DFT results

- PbHg4Se4Te (I-4m2), on the lattice of CdHg4Se4Te: HSE06 calculated bandgap energy 0.62 eV
- Hf$_2$CAl (R3m, #160): MACE-MPA-0 (machine-learned potential) formation energy -0.72 eV atom⁻¹
- YSc$_2$In$_3$N$_6$ (P3m1, #156): TASK calculated bandgap energy 2.06 eV
- Ga$_2$PSb (R3m, #160): WC (remark: doubtful: it includes the strain energy of another functional's geometry) formation energy -0.18 eV atom⁻¹
- Mo2PtB2 (Immm), on the lattice of Mo2CoB2: PBEsol λ 0.420, electron mean free path λ (300 K) 6.311 nm
- SrAgRhH$_6$ (F-43m, #216): r²SCAN mean atomic volume 10.6 A^3/atom
- TiNbGeC (P6$_3$mc, #186): PET-MAD-S 1.6 (machine-learned potential) mean atomic volume 13.7 A^3/atom
- Li$_2$SiSe$_3$ (Imm2, #44): SevenNet-l3i5 (machine-learned potential) formation energy -0.86 eV atom⁻¹
- Mg$_2$SeTe (I-42d, #122): PBEsol mean atomic volume 29.5 A^3/atom
- IrCu$_3$Ag$_2$ (P-3m1, #164): r²SCAN formation energy 0.13 eV atom⁻¹
- Rb$_2$ZnGeTe$_4$ (I-42m, #121): PET-OMAD-S (machine-learned potential) (remark: without LO-TO splitting) top zone-centre optical mode 227 cm^-1
- YPd2As2 (P-3m1): LAK electronic density of states near the Fermi level (within about 0.2 eV) 0.650 states/eV per atom
- Mo$_2$NiSi$_2$ (P4/mbm, #127): PET-OMat-S (machine-learned potential) mean atomic volume 13.4 A^3/atom
- WPt5 (P-62m), at 6 GPa: OFR2 electronic density of states near the Fermi level (within about 0.2 eV) 1.054 states/eV per atom
- orthorhombic platinum monosilicide (Pnma, #62): PET-MAD-S 1.6 (machine-learned potential) (remark: without LO-TO splitting) top zone-centre optical mode 382 cm^-1
- In$_2$Sb$_2$Te$_3$SSe$_2$ (Pm, #6): PET-OMat-S+D3(BJ) (machine-learned potential) (remark: doubtful: the cell and its end members may not have kept one structure) mixing energy relative to InSbS$_2$Se and InSbTe$_2$Se in the P21/m structure 30.63 meV per atom